rev-vdW-DF2 gives F adsorbed on Al-terminated Al3Ti(110) (4 F adatoms per cell (5.7 nm⁻²), the most weakly bound one in its preferred site while the rest remain adsorbed) a F height above the topmost atoms of the clean surface of 0.45 angstrom, a shortest F–Al distance of 1.85 angstrom, a shortest F–Ti distance of 2.07 angstrom, a nearest-neighbor F–F distance between this atom and the rest of the layer of 2.41 angstrom and an AIM atomic charge q_F of -0.88 e.